Formula; Symmetry; Theory; Scattering efficiency of the strongest Raman line above 50 cm⁻¹ in HSE06 [10⁻⁹ per cm and steradian]; Scattering efficiency of all the Raman lines above 50 cm⁻¹, longitudinal ones aside, in HSE06 [10⁻⁹ per cm and steradian]; Share of the strongest Raman line in the spectrum's area, in HSE06 [%]; Highest vibration at Γ, without the longitudinal shift, in HSE06 [cm⁻¹]
tetragonal Ba₂ZnS₂F₂; No. 115; hybrid DFT (HSE06); 33.1; 171.4; 19; 320
orthorhombic Cu₃PdO₄; No. 65; hybrid DFT (HSE06); 69.2; 169.7; 41; 683
tetragonal CaLaH₅; No. 123; hybrid DFT (HSE06); 267.7; 642.0; 42; 1165